Calculated properties

Crystal & Case & Functional & Intrinsic atomic orbital charge on Re [e] & Intrinsic atomic orbital charge on the malonate ligand [e] & Mean intrinsic atomic orbital charge per oxo ligand [e] & Mean intrinsic atomic orbital charge per water ligand [e] & Intrinsic atomic orbital charge on the most positive H [e] \\
\hline
aqueous [ReO3(C3H3O4)(H2O)2] & distorted octahedral, singlet, ligand bound by 1 carboxyl O, protonated at carboxyl O; ligand, in any protonation state: malonate & ωB97M-V/SMD//B3LYP-D4 with no outer waters & 2.19 & -0.49 & -0.63 & 0.11 & 0.437 \\